TiGe (P63/mmc) by GGA-PBE => density of states within about 0.2 eV of the Fermi level 0.297 states/eV per atom
half-Heusler titanium cobalt antimonide by B3LYP => calculated band gap 1.9 eV
tetragonal MoRuCo2 (P4/mmm, tetragonal) by r²SCAN => resistivity times mean free path, ρλ (in the basal plane) 10.82 10⁻¹⁶ Ω m², resistivity times mean free path, ρλ (along c) 7.402 10⁻¹⁶ Ω m²
rhombohedral cadmium germanium nitride (CdGeN2) (R-3m, rhombohedral) by GGA-PBE => volume 11 Å³ per atom